Calculated properties

Q: What does PBEsol ΔSCF on r2SCAN geometries give for the (Lu_Hf + F_i) complex in monoclinic hafnia (charge -2, atom: Lu with 7 O at 2.17 to 2.41 Å and 1 F at 2.44 Å, part of the defect) (remark: such values missed their lab check, which had only other elements)?
A: The Lu 4d BE shift referenced to the lutetium-on-hafnium defect with charge -1 is 0.08 eV.